| crystal | case | theory | remark | shortest bond length Cl-Ta (to the surface) [Å] | longest bond length Cl-Ta (to the surface) [Å] | height above the adsorbate-free surface's top heavy atom [Å] |
|---|---|---|---|---|---|---|
| bare θ-TaN(0001), ending in Ta | Cl atom (bonded to 3 Ta of the surface; one of 3 alike) of reacted MoCl5 (split into Cl2Mo (on Ta) and 3 × Cl (on Ta)), coverage 1.12 per nm² | r2SCAN+rVV10 | the surface is metastable, as it has a lower form; other products may be lower | 2.46 | 2.56 | 1.8 |
| adsorbate-free Ta (110) facet | Cl atom (bonded to 3 Ta of the surface) of reacted ClF3 (split into Cl (on Ta) and 3 × F (on Ta)), coverage 0.81 per nm² | r2SCAN+rVV10 | other products may be lower | 2.57 | 2.59 | 1.9 |